Simulation summary

transition-state theory on rev-vdW-DF2//r²SCAN+rVV10 run on a-HfO₂ slab with 6.7 surface OH per nm², reaction [C5HF6O2]* + HfCl4 → Cl* + [C5HF6O2]HfCl3* at a full inhibitor layer of hexafluoroacetylacetone (enol) (bound by Hhfac + OH* → C5HO2F6* + H2O; 2.5 per nm²), less one molecule per cell,, 1.19 nm² cell, gas at 10 Pa (remark: not checked against measurements; a lower path may exist; from a constrained structure, not a true saddle; one patch of a glass that a learned potential made; the reference layer relaxed to a lower form; the top may be a constrained point on the way into the layer; the top of the way in, as none of the reaction's own was located; with estimated vibrations) finished: common logarithm of the forward reaction rate coefficient (per second, from the adsorbed state) at 250 °C = 5.4
transition-state theory on r²SCAN+rVV10 run on pristine TiN(100), reaction [C8H17S]* + Ru(tmm)(CO)3 → [C8H17S]Ru(tmm)(CO)2* + CO (Ru(tmm)(CO)3 = tricarbonyl(trimethylenemethane)ruthenium) at a full inhibitor layer of 1-octanethiol (bound by OctSH → C8H17S* + ½ H2; 5.6 per nm²), less one molecule per cell,, 1.78 nm² cell, gas at 10 Pa (remark: not checked against measurements; from a constrained structure, not a true saddle; its electronic state is in doubt; the final products' energy is unknown; the reference layer relaxed to a lower form; with estimated vibrations) finished: log10 of the net turnover frequency in s⁻¹ at 150 °C, neglecting competing reactions = -36.2, log10 of the net turnover frequency in s⁻¹ at 250 °C, neglecting competing reactions = -29.7, log10 of the net turnover frequency in s⁻¹ at 350 °C, neglecting competing reactions = -25.3